Compound  Space group  Method  ρλ product along the least favorable axis [×10⁻¹⁶ Ω m²]
Hf2IrZn  P4/mmm, No. 123  r²SCAN  19.0
Ni6Ge2Sb  P-62m, No. 189  r²SCAN  17.0